First-principles data

| crystal | system | method | remark | log10 of the equilibrium fractional coverage by the intact molecule, ignoring reactions (250 °C) |
|---|---|---|---|---|
| amorphous SiO2 with 4.1 OH per nm² | dicarbonyl(methylcyclopentadienyl)(nitrosyl)molybdenum adsorbed on a full inhibitor layer of acetic acid (bound by AcOH + OH* → C2H3O2* + H2O; 3.4 per nm²), less one molecule per cell,, 1.45 nm² cell, gas at 10 Pa | transition-state theory on optB88-vdW//r2SCAN+rVV10 | not checked against measurements; one patch of a glass that a learned potential made; the slab has a lower form; with estimated vibrations | -5.7 |
| Cu(111) (clean surface) | (1,3-cyclohexadiene)(methylcyclopentadienyl)iridium adsorbed on a full inhibitor layer of aniline (bound by aniline → C6H6N* + ½ H2; 5.4 per nm²), cell footprint 1.48 nm², gas pressure set to 10 Pa | transition-state theory on rev-vdW-DF2//r2SCAN+rVV10 | not checked against measurements; with estimated vibrations | -10.9 |
| W(110) (clean surface) | (cyclopentadienyl)tris(dimethylamido)zirconium adsorbed on a full inhibitor layer of (dimethylamino)trimethylsilane (bound by SiMe3(NMe2) → SiC5H14N* + ½ H2; 2.0 per nm²), less one molecule per cell,, cell footprint 1.48 nm², gas pressure set to 10 Pa | transition-state theory on r2SCAN+rVV10 | not checked against measurements; with estimated vibrations | 0.0 |
| bare TiN(100) | tricarbonyl(trimethylenemethane)ruthenium adsorbed on a full inhibitor layer of imidazole (bound by imidazole → C3H3N2* + ½ H2; 3.9 per nm²), less one molecule per cell,, 1.78 nm² cell, gas at 10 Pa | transition-state theory on r2SCAN+rVV10 | not checked against measurements; with estimated vibrations | -2.6 |